Crystal & Case & Functional & Remark & Dopant solution energy (H2O and hexagonal La2O3 consumed, monoclinic HfO2 formed) [eV per La] \\
\hline
unsupported 6-cation-layer HfO2 (001) slab cleaved from the monoclinic P21/c phase & 2×1 cell, bare, doped with 1 La for Hf and 1 interstitial H per 53 Å² cell, dopants in the middle layers & one-shot HSE06 on r2SCAN+rVV10 orbitals and geometries & not checked against measurements & 0.981 \\
a free-standing (001) film of 6 cation layers cut from polar orthorhombic (Pca21) Hf0.5Zr0.5O2 & polar axis c, Hf and Zr in alternate planes, 1×2 cell, with 2 × (OH⁻ added on the positive face and H⁺ added on the negative face), doped with 1 La for Hf and 1 interstitial H per 53 Å² cell, dopants in the middle layers & r2SCAN on r2SCAN+rVV10 geometries & not checked against measurements; includes a lasting rearrangement of the host & 0.084 \\